Simulation summary

compound; space group; case; theory; density of states within about 0.4 eV of the Fermi level [states/eV per atom]
Al₃Zn₂; P3̄m1, trigonal; -; r2SCAN+rVV10; 0.334
I₃Ru; P6₃/mcm, hexagonal; neutral I_Ru defect, calculated in a cell of 24 atoms; DFT (LDA); 0.766
AgAl₂Te₄; P4̄2m, tetragonal; neutral Teᵢ defect, calculated in a cell of 28 atoms; mBEEF; 0.306
Ta8W; I4/mmm; neutral N interstitial, 27-atom cell; DFT-HSE06; 0.805